baddeleyite (ZrO2), point defect B_{Zr}, -1 charge state, B relaxes to an interstitial-like position next to the vacated site
functional: DFT-HSE06
shortest B–Zr distance among the neighbors of B and of its initial site: 2.55 Å
stretching constant k(B–Zr) for the nearest Zr among atoms neighboring B or its starting site: 7.8 eV/Å²
distance r(B–O) to the 4th nearest O (counting atoms neighbouring B or its site before relaxation): 3.12 Å
radial force constant for the 4th shortest B–O contact (counting O atoms neighbouring B or its unrelaxed site): -0.9 eV/Å²
distance r(B–O) to the 5th nearest O (counting atoms neighbouring B or its site before relaxation): 3.25 Å
radial force constant for the 5th shortest B–O contact (counting O atoms neighbouring B or its unrelaxed site): -0.9 eV/Å²